1. ordered SrBr1.75Cl0.25 (Pm): DFT-LDA theoretical energy gap 4.7 eV
2. AlInSc5N7 (R3m): HISS theoretical energy gap 2.2 eV